r²SCAN predicts that Cd1 Mg1 Te2 [P4/mmm, tetragonal] has a calculated electronic band gap of 0.0 eV.